DFT results

With r2SCAN meta-GGA, we obtain for the He_i defect in cobalt monosilicide (space group P2_13, cubic) (another low site, He next to 1 Co and 3 Si, 1.51 Å from the nearest ideal Co site) a shortest helium-cobalt distance of 1.77 Å and a shortest helium-silicon distance of 1.87 Å.
With RPBE, we obtain for the He_i defect in cobalt metal (space group P6_3/mmc, hexagonal) (ferromagnetic, most stable site, He next to 3 Co) a shortest helium-cobalt distance of 1.73 Å and a distance from He to the nearest ideal Co lattice site of 1.50 Å.